Computed values

compound; symmetry; case; functional; average outward displacement of the defect's nearest neighbors [Å]; greatest distance moved by any host atom [Å]
Si2SnGe; No. 25; neutral silicon monovacancy (next to 4 Ge), supercell size: 24 atoms; r²SCAN; -0.192; 0.329